TaNb2MoW12 [Fmmm], under 4 GPa pressure; BEEF-vdW; calculated electronic band gap: 0.00 eV
Sn3Ge2Si7 [P3m1], -2% biaxial strain in the (11-20) plane; hybrid DFT (HSE06); calculated electronic band gap: 0.45 eV
KRbCd2Rh2Cl12 [C2]; DFT-PBEsol; calculated electronic band gap: 1.92 eV
Heusler MnCo2Si [Fm-3m], -2% biaxial strain in the (111) plane; PBEsol+SOC; calculated electronic band gap: 0.00 eV [expt.: unstrained MnCo2Si (full-Heusler, Fm-3m): band gap 0 eV (metallic, no gap)]
LiCrS2 [C2/m], under 3 GPa pressure; HSEsol (remark: doubtful: the k-points may have missed a band edge, or a crossing of bands); calculated electronic band gap: 2.06 eV
Ti2V4MoWC4 [Cm]; HISS+SOC; calculated electronic band gap: 0.00 eV
La4PdCuZn2 [P-6m2]; HSE03; calculated electronic band gap: 0.00 eV
W3Pt2Ni [P4/mmm]; HSE03; calculated electronic band gap: 0.00 eV